| compound | symmetry | functional | bulk modulus [GPa] | measured |
|---|---|---|---|---|
| Nb3Sc2Zn | P4/mmm | HSE06 | 114 | - |
| Rb2MgCdAs2 | P-4m2, No. 115 | PBEsol | 25 | - |
| MgWCl6 | R-3, No. 148 | PBEsol | 29 | - |
| NbNi2 | Immm, No. 71 | r2SCAN | 143 | - |
| ScAgGa | Imm2, No. 44 | PET-OMat-S (machine-learned potential) | 82 | - |
| WNi3 | Pm-3n, No. 223 | PBEsol | 271 | - |
| tellurium | R-3, No. 148 | PBEsol | 26 | Te (P3121): bulk modulus = 23 GPa (298 K) |
| Ba2FeO2F2 | I4/mmm, No. 139 | PBEsol | 79 | - |